Calculated properties

1. orthorhombic Sr2Pd3Si5 (space group Ibam, No. 72): r²SCAN interband contribution to ε_2 at 3 eV 9.0, interband contribution to ε_2 at 5 eV 7.5
2. tetragonal Ca2Pd2Pt4P (space group I4/mmm, No. 139): r²SCAN volume-specific absorption cross-section σ_abs/V of a small sphere in H₂O (400–700 nm) 18 μm²/μm³, volume-specific absorption cross-section σ_abs/V of a small sphere in H₂O (700–1350 nm) 6.1 μm²/μm³
3. orthorhombic ThNi (space group Pnma, No. 62): r²SCAN unscreened Drude plasma energy 2.78 eV, minimum principal-axis bare plasma energy ħω_p,min 2.42 eV, lowest bulk plasmon energy 14.10 eV, LSPR quality factor −ε′/ε″ (λ = 633 nm) 0.25, solar absorptance at zero transmittance 35 %, visible transmittance T_vis at a film thickness of 10 nm 19 %
4. orthorhombic Zr2ZnAl (space group Cmmm, No. 65): r²SCAN unscreened Drude plasma energy 4.05 eV, minimum principal-axis bare plasma energy ħω_p,min 2.96 eV, lowest bulk plasmon energy 15.74 eV, solar absorptance at zero transmittance 43 %, visible transmittance T_vis at a film thickness of 10 nm 28 %, width of the photon-energy range with hyperbolic dispersion 0.00 eV
5. ZrPdZn11 (space group C2/m): r²SCAN real relative permittivity (n² − k²) at 633 nm -3.0, dielectric loss factor ε″ at 633 nm wavelength 20
6. GdRhSi (space group Pnma): r²SCAN (remark: metallic, and in good metals electrons carry most of the heat) bulk/shear modulus ratio 2.24, longitudinal sound velocity v_L 4.70 km s⁻¹, speed of sound (transverse waves) 2.49 km s⁻¹, mean sound speed 2.78 km s⁻¹, Debye temperature 314 K, κ_ph,min 0.78 W m⁻¹ K⁻¹
7. monoclinic V2F7 (space group C2/c, No. 15): r²SCAN+U net magnetization 0.00 μB/atom
8. Pb(BF4)Br (space group C2/m): r²SCAN+rVV10 shifted to the HSE06 gap refractive index extrapolated to infinite wavelength 1.72, electronic dielectric constant 2.96, index of refraction n for 589 nm light 1.76, birefringence in the long-wavelength limit 0.208, birefringence Δn at 589 nm 0.235, Abbe value 29
9. C9H16B10O (space group P-1): r²SCAN+rVV10 closest C–H contact distance 1.08 Å, closest H–B contact distance 1.18 Å, closest C–O contact distance 1.37 Å, C–C nearest-neighbor distance 1.38 Å, closest B–O contact distance 1.41 Å
10. monoclinic NaMn5Cl12 (space group C2/m, No. 12): r²SCAN+U+rVV10 ΔE_hull 10 meV per atom, ρ 2.91 g/cc
11. Zr4CAs2N (space group P-3m1): r²SCAN (remark: metallic, and in good metals electrons carry most of the heat) bulk/shear modulus ratio 1.57, longitudinal sound velocity v_L 6.81 km s⁻¹, speed of sound (transverse waves) 4.00 km s⁻¹, mean sound speed 4.43 km s⁻¹, Debye temperature 521 K, κ_ph,min 1.3 W m⁻¹ K⁻¹
12. orthorhombic SrPtAl4 (space group Cmcm, No. 63): r²SCAN stiffness matrix element C11 169 GPa, stiffness matrix element C12 28.9 GPa, stiffness matrix element C13 63.3 GPa, stiffness matrix element C22 138 GPa, stiffness matrix element C23 35.9 GPa, stiffness matrix element C33 121 GPa
13. Ti2NbMo5 (space group I4/mmm): r²SCAN (remark: metallic, and in good metals electrons carry most of the heat) carrier thermal conductivity at 300 K according to the Wiedemann–Franz law 64 W m⁻¹ K⁻¹, bulk/shear modulus ratio 4.52, longitudinal sound velocity v_L 5.64 km s⁻¹, speed of sound (transverse waves) 2.33 km s⁻¹, mean sound speed 2.64 km s⁻¹, Debye temperature 313 K, κ_ph,min 0.91 W m⁻¹ K⁻¹
14. monoclinic Ba3Zn2Si2 (space group C2/m, No. 12): r²SCAN V_zz(Zn) 9.75 ×10²¹ V/m², η_Q(Zn) 0.53, size of the Zn NMR quadrupolar coupling C_Q 28.8 MHz, highest nuclear quadrupole resonance frequency of zinc 8.23 MHz, V_zz(Si) 2.44 ×10²¹ V/m², η_Q(Si) 0.66
15. Zr2ZnGa9 (space group P4/mmm): r²SCAN mean atoms-in-molecules (AIM) basin volume for Zr 15.0 Å3, mean atoms-in-molecules (AIM) basin volume for Zn 14.8 Å3, mean atoms-in-molecules (AIM) basin volume for Ga 17.8 Å3
16. trigonal Hf2CoCuSn2 (space group P3m1, No. 156): r²SCAN mean atomic volume 18.2 Å^3/atom